{"compound": "[Ru(C3H4N2)2(H2O)4]²⁺(aq)", "system": "octahedral, singlet, ligand bound by 2 ring N, protonated at ring N ×2; ligand, in any protonation state: pyrazole", "method": "ωB97M-V/SMD//B3LYP-D4 with 12 explicit outer waters", "total outer-water charge (IAO) [e]": 0.47}
{"compound": "[WF3(OH)(H2O)2](aq)", "system": "octahedral, triplet", "method": "ωB97M-V/SMD//B3LYP-D4 with 12 explicit outer waters", "total outer-water charge (IAO) [e]": 0.22}
{"compound": "aqueous-phase [Ce(CH4N2O)(H2O)7]3+", "system": "dodecahedral, doublet, ligand bound by 1 carbonyl O; ligand, in any protonation state: urea", "method": "ωB97M-V/SMD//B3LYP-D4 with 12 explicit outer waters", "total outer-water charge (IAO) [e]": 0.64}
{"compound": "[Pd(C2H7NO)2]²⁺(aq)", "system": "square planar, singlet, ligand bound by 2 alcohol OH and 2 amine N, protonated at coordinated alcohol O ×2; ligand, in any protonation state: ethanolamine", "method": "ωB97M-V/SMD//B3LYP-D4 with 12 explicit outer waters", "total outer-water charge (IAO) [e]": 0.38}
{"compound": "aqueous [Ba(C6H5O2)(H2O)8]⁺ ion", "system": "capped square antiprismatic, singlet, ligand bound by 1 phenolic O, protonated at phenolic O; ligand, in any protonation state: catecholate", "method": "ωB97M-V/SMD//B3LYP-D4 with 12 explicit outer waters", "total outer-water charge (IAO) [e]": 0.22}
{"compound": "aqueous [Zr(C6H8N3O2)(OH)3(H2O)]", "system": "capped octahedral, singlet, ligand bound by 1 amine N, 1 carboxyl O and 1 ring N, protonated at ring N; ligand, in any protonation state: L-histidinate", "method": "ωB97M-V/SMD//B3LYP-D4 with 12 explicit outer waters", "total outer-water charge (IAO) [e]": -0.21}
{"compound": "[WOF2(OH)2]⁻ dissolved in water", "system": "trigonal bipyramidal, doublet", "method": "ωB97M-V/SMD//B3LYP-D4 with 12 explicit outer waters", "total outer-water charge (IAO) [e]": -0.20}
{"compound": "[Ga(C6H6NO6)(H2O)2](aq)", "system": "octahedral, singlet, ligand bound by 1 amine N and 3 carboxyl O; ligand, in any protonation state: nitrilotriacetate", "method": "ωB97M-V/SMD//B3LYP-D4 with 12 explicit outer waters", "total outer-water charge (IAO) [e]": 0.06}
{"compound": "[TeO2(H3SiO4)(OH)3]2- in aqueous media", "system": "octahedral, singlet, ligand bound by 1 O, protonated at O ×3; ligand, in any protonation state: silicate", "method": "ωB97M-V/SMD//B3LYP-D4 with 12 explicit outer waters", "total outer-water charge (IAO) [e]": -0.43}